Compound & Space group & Case & Functional & Remark & Result \\
\hline
Fe1 Mn4 Ta5 & P4/mmm & (110)-oriented surface, film thickness 8.6 Å & HSE06 & doubtful: it includes the strain energy of another functional's geometry & surface energy σ 2.39 J m⁻² \\
RuAl2 & Fddd & Te substituting for Al, 1 in 32 & PBEsol & doubtful: the moment doesn't fit the electron count, so bands are partly filled on this k-mesh & total magnetic moment per cell 0.651 μB; largest atomic spin magnetic moment 0.089 μB \\
C4 Nb1 Si1 Ti2 & P3m1 & - & PBEsol & - & incompressibility 186 GPa \\
Pd1 Pt5 Zn2 & Pbam & point defect $\mathrm{Cu_{Zn}}$, 1/8 substitution & r2SCAN+D3(BJ) & doubtful: it includes the strain energy of another functional's geometry & ΔE$_{sub}$ 0.98 eV \\